- ZrHfSSe3 (Cm, no. 8), two-dimensional crystal, 2-layer: HISS calculated energy gap 1.6 eV
- In2Rh (Fm-3m, no. 225): optB88-vdW calculated energy gap 0.0 eV